DFT results

| Crystal | Space group | Case | Method | Remark | Result |
|---|---|---|---|---|---|
| diamond cubic Si | Fd-3m | Au on Si's site next to B on Si's site, charge 0, spin 1, about C1 symmetry, nucleus: Si with 4 Si at 2.35 to 2.39 Å, 3.6 Å from the atom with the most spin, mean of 2 alike | PBEsol on HSE06 geometries | the ground state is unsure | spin density integrated over the atom's Voronoi cell 0.044 electrons |
| 3C-SiC | F-43m | vacancy of C next to a vacancy of Si, 3C polytype, charge 0, spin 1, about C3v symmetry, nucleus: Si with 4 C at 1.88 to 1.89 Å, 4.67 Å from the atom with the most spin, mean of 6 alike | HSE | - | spin density integrated over the atom's Voronoi cell 0.004 electrons; p-projected spin magnetization within the atom's PAW sphere 0.002 electrons; integrated d spin density inside the atomic PAW sphere 0.001 electrons |
| β-Si3N4 | - | interstitial silicon, charge +1, spin 1/2, about S6 symmetry, nucleus: Si with 6 N at 2.51 to 2.53 Å and 6 Si at 2.84 to 2.85 Å, part of the defect and with the most spin | r²SCAN on HSE06 geometries | - | spin density integrated over the atom's Voronoi cell 0.656 electrons |
| monoclinic HfO2 | - | interstitial boron, charge -2, spin 1/2, about C1 symmetry, nucleus: Hf with 7 O at 2.02 to 2.40 Å and 1 B at 2.66 Å, 2.66 Å from the atom with the most spin | HSE | this charge is never the stable one | spin density integrated over the atom's Voronoi cell 0.033 electrons; spin-up minus spin-down s occupation in the atom's PAW sphere 0.001 electrons; p-projected spin magnetization within the atom's PAW sphere 0.001 electrons; integrated d spin density inside the atomic PAW sphere 0.023 electrons |
| α-quartz SiO2 | P3_221, trigonal | carbon–boron defect pair (C_Si–B_Si), charge 0, spin 1/2, about C1 symmetry, nucleus: Si with 4 O at 1.61 to 1.62 Å, 4.08 Å from the atom with the most spin | PBEsol on HSE06 geometries | - | spin density integrated over the atom's Voronoi cell 0.002 electrons |